DFT results

Task: estimate the r2SCAN+rVV10 result for the reaction Si-H + HF → Si-F + H2 of one molecule with one Si-H bond in a-SiN:H with 20 at.% H (Si44N62H26 model) (at one 1.49 Å bond picked for a low product, with the attacked Si bonded to 1 H and 3 N, and the leaving H to 1 Si, with the molecule beside it, before it reacts) (remark: the glass is a bond-switching model).
Answer: Bader charge of the attacked Si 3.00 e, Bader charge of the leaving H -0.67 e, Bader charge of the molecule's F -0.82 e and Bader charge of the transferred H 0.72 e

Q: What does r2SCAN+rVV10 give for the reaction Si-N + HBr → Si-Br + H-N of one molecule with one Si-N bond in amorphous Si36N22C28H54 (SiCN:H, [H] = 39 at.%) (at one 1.76 Å bond picked as typical, with the attacked Si bonded to 1 H, 1 N and 2 C, and the leaving N to 3 Si at angles of 106° and 117° to the bond, with the molecule beside it, before it reacts) (remark: the glass is a bond-switching model)?
A: The Bader charge of the attacked Si is 2.84 e, the Bader charge of the leaving N is -2.27 e, the Bader charge of the molecule's Br is -0.22 e and the Bader charge of the transferred H is 0.19 e.

Q: What does r2SCAN+rVV10 give for the reaction Si-O + CH3OH → Si-OCH3 + H-O of one molecule with one Si-O bond in organosilicate glass (SiCOH) with CH3/Si = 2/3 (Si27C18O45H54 model) (one typical scissile bond of 1.62 Å in the bare host, first coordination shell of the Si to be attacked: 4 O, of the leaving O: 2 Si subtending 145°) (remark: the glass is a bond-switching model)?
A: The Bader charge of the attacked Si is 3.27 e and the Bader charge of the leaving O is -1.64 e.

Task: estimate the r2SCAN+rVV10 result for the reaction Si-Si + HF → Si-F + H-Si of one molecule with one Si-Si bond in hydrogenated amorphous silicon carbide (SiC:H) with 42% H (modelled as Si40C44H60) (at one 2.47 Å bond picked for a low transition state, with the attacked Si bonded to 3 C and 1 Si, and the leaving Si to 3 C and 1 Si at angles of 101°, 110° and 119° to the bond, with the molecule beside it, before it reacts) (remark: the glass is a bond-switching model).
Answer: Bader charge of the attacked Si 2.06 e, Bader charge of the leaving Si 1.96 e, Bader charge of the molecule's F -0.79 e and Bader charge of the transferred H 0.69 e

Q: What does r2SCAN+rVV10 give for the reaction Si-O + HCl → Si-Cl + H-O of one molecule with one Si-O bond in amorphous SiO2 with one OH group to six Si (modelled as Si36O75H6) (at one 1.64 Å bond picked as typical, with the attacked Si bonded to 4 O, and the leaving O to 2 Si at an angle of 132° to the bond, at the transition state) (remark: the glass is a bond-switching model; the highest of 2 saddles)?
A: The Bader charge of the attacked Si is 3.24 e, the Bader charge of the leaving O is -1.57 e, the Bader charge of the molecule's Cl is -0.65 e and the Bader charge of the transferred H is 0.60 e.

Q: What does r2SCAN+rVV10 give for the reaction Si-O + CH3OH → Si-OCH3 + H-O of one molecule with one Si-O bond in glassy SiO2 (before the molecule approaches to attack Si with 4 O neighbours, at one 1.63 Å bond chosen for a low-lying transition state, the departing O joined to 2 Si at 125° to the bond) (remark: a learned potential made the glass)?
A: The Bader charge of the attacked Si is 3.25 e and the Bader charge of the leaving O is -1.62 e.

Q: What does r2SCAN+rVV10 give for the reaction Si-C + H2O → Si-OH + H-C of one molecule with one Si-C bond in non-crystalline silicon oxycarbide containing 9 atom % C but no H (simulation cell Si42C10O64) (at one 2.05 Å bond picked for a low transition state, with the attacked Si bonded to 2 O and 2 C, and the leaving C to 4 Si at angles of 100°, 101° and 113° to the bond, in the product) (remark: the glass is a bond-switching model)?
A: The Bader charge of the attacked Si is 3.12 e, the Bader charge of the leaving C is -2.13 e, the Bader charge of the molecule's O is -1.44 e and the Bader charge of the transferred H is 0.06 e.

Task: estimate the r2SCAN+rVV10 result for the reaction Si-F + NH3 → Si-NH2 + HF of one molecule with one Si-F bond in amorphous Si36F8O68 representing fluorosilicate glass (SiOF) with 7 at.% F (at one 1.58 Å bond picked as typical, with the attacked Si bonded to F at 1.58, O at 1.60, O at 1.62 and O at 1.62 Å, and the leaving F to 1 Si, in the product) (remark: the glass is a bond-switching model).
Answer: Bader charge of the attacked Si 3.24 e and Bader charge of the molecule's N -1.65 e

Q: What does r2SCAN+rVV10 give for the reaction Si-Si + NH3 → Si-NH2 + H-Si of one molecule with one Si-Si bond in hydrogenated amorphous Si network (H12Si108) in which 10% of the atoms are H (at one 2.48 Å bond picked for a low transition state, with the attacked Si bonded to 1 H and 3 Si, and the leaving Si to 4 Si at angles of 101°, 118° and 126° to the bond, with the molecule beside it, before it reacts) (remark: a learned potential made the glass; other bonds change too)?
A: The Bader charge of the attacked Si is 0.62 e, the Bader charge of the leaving Si is -0.05 e, the Bader charge of the molecule's N is -1.41 e and the Bader charge of the transferred H is 0.47 e.

Task: estimate the r2SCAN+rVV10 result for the reaction Si-O + NH3 → Si-NH2 + H-O of one molecule with one Si-O bond in amorphous MgSiO3 (at one 1.65 Å bond picked for a low transition state, with the attacked Si bonded to 4 O, and the leaving O to 1 Si and 2 Mg at angles of 93° and 113° to the bond, before the molecule comes) (remark: a learned potential made the glass).
Answer: Bader charge of the attacked Si 3.22 e and Bader charge of the leaving O -1.64 e

Q: What does r2SCAN+rVV10 give for the reaction Si-N + HF → Si-F + H-N of one molecule with one Si-N bond in hydrogenated amorphous silicon carbonitride (SiCN:H) with 21% H (modelled as Si46N32C26H28) (at one 1.81 Å bond picked for a low transition state, with the attacked Si bonded to 2 N and 2 C, and the leaving N to 3 Si at angles of 95° and 130° to the bond, at the transition state) (remark: the glass is a bond-switching model; the highest of 2 saddles)?
A: The Bader charge of the attacked Si is 2.86 e, the Bader charge of the leaving N is -2.10 e, the Bader charge of the molecule's F is -0.81 e and the Bader charge of the transferred H is 0.53 e.

Q: What does r2SCAN+rVV10 give for the reaction Si-O + NH3 → Si-NH2 + H-O of one molecule with one Si-O bond in amorphous Si40O70 cell representing SiOₓ at x = 1.75 (at one 1.63 Å bond picked for a low product, with the attacked Si bonded to 4 O, and the leaving O to 2 Si at an angle of 139° to the bond, at the transition state) (remark: the glass is a bond-switching model)?
A: The Bader charge of the attacked Si is 3.22 e, the Bader charge of the leaving O is -1.54 e, the Bader charge of the molecule's N is -1.52 e and the Bader charge of the transferred H is 0.55 e.

Task: estimate the r2SCAN+rVV10 result for the reaction Si-C + HF → Si-F + H-C of one molecule with one Si-C bond in H-containing amorphous SiOCN (11 at.% H, simulated as Si40O40N18C10H14) (at one 1.84 Å bond picked for a low transition state, with the attacked Si bonded to 2 O, 1 N and 1 C, and the leaving C to 4 Si at angles of 96°, 103° and 119° to the bond, before the molecule comes) (remark: the glass is a bond-switching model).
Answer: Bader charge of the attacked Si 3.12 e and Bader charge of the leaving C -2.84 e

Task: estimate the r2SCAN+rVV10 result for the reaction Si-O + H2 → Si-H + H-O of one molecule with one Si-O bond in glassy HfSiO4 (transition state for attack on a representative 1.61 Å Si–O bond, attacked Si coordinated by 4 O, leaving O by 2 Si at 136° to that bond) (remark: a learned potential made the glass; the highest of 2 saddles; the attacked bond doesn't fully break; a higher saddle may lie on the way).
Answer: Bader charge of the attacked Si 3.16 e, Bader charge of the leaving O -1.53 e, Bader charge of the molecule's attacking H -0.61 e and Bader charge of the transferred H 0.58 e

Task: estimate the r2SCAN+rVV10 result for the reaction Si-N + HF → Si-F + H-N of one molecule with one Si-N bond in glassy Si2N2O (at one 1.75 Å bond picked as typical, with the attacked Si bonded to 2 O and 2 N, and the leaving N to 3 Si at angles of 131° and 132° to the bond, at the transition state) (remark: a learned potential made the glass).
Answer: Bader charge of the attacked Si 3.18 e, Bader charge of the leaving N -2.10 e, Bader charge of the molecule's F -0.81 e and Bader charge of the transferred H 0.56 e

Task: estimate the r2SCAN+rVV10 result for the reaction Si-O + H2 → Si-H + H-O of one molecule with one Si-O bond in organosilicate glass (SiCOH) with one methyl group to each Si (modelled as Si22C22O33H66) (at one 1.64 Å bond picked as typical, with the attacked Si bonded to 2 O and 2 C, and the leaving O to 2 Si at an angle of 149° to the bond, with the molecule beside it, before it reacts) (remark: the glass is a bond-switching model).
Answer: Bader charge of the attacked Si 3.04 e, Bader charge of the leaving O -1.65 e, Bader charge of the molecule's attacking H 0.02 e and Bader charge of the transferred H -0.02 e

Q: What does r2SCAN+rVV10 give for the reaction Si-N + HF → Si-F + H-N of one molecule with one Si-N bond in glassy Si4O5N2 (at one 1.84 Å bond picked for a low product, with the attacked Si bonded to 3 O and 1 N, and the leaving N to 3 Si at angles of 110° and 142° to the bond, in the product) (remark: a learned potential made the glass)?
A: The Bader charge of the attacked Si is 3.27 e, the Bader charge of the leaving N is -2.00 e, the Bader charge of the molecule's F is -0.86 e and the Bader charge of the transferred H is 0.47 e.

Task: estimate the r2SCAN+rVV10 result for the reaction Si-N + H2 → Si-H + H-N of one molecule with one Si-N bond in amorphous SiBCN with 8% H (modelled as Si28B24N54C8H10) (at one 1.74 Å bond picked as typical, with the attacked Si bonded to 4 N, and the leaving N to 1 B and 2 Si at angles of 116° and 121° to the bond, in the product) (remark: the glass is a bond-switching model; other bonds change too; the attacked bond doesn't fully break).
Answer: Bader charge of the attacked Si 3.02 e, Bader charge of the leaving N -2.08 e, Bader charge of the molecule's attacking H -0.69 e and Bader charge of the transferred H 0.49 e

Q: What does r2SCAN+rVV10 give for the reaction Si-C + HF → Si-F + H-C of one molecule with one Si-C bond in organosilicate glass (SiCOH) with 25% of the bridging O atoms replaced by CH2 (Si32C16O48H32 supercell) (before the molecule arrives at one representative 1.86 Å Si–C bond, attacked Si coordinated by 2 O and 2 C, leaving C by 2 H and 2 Si at 107°, 110° and 115° to that bond) (remark: the glass is a bond-switching model)?
A: The Bader charge of the attacked Si is 3.04 e and the Bader charge of the leaving C is -1.40 e.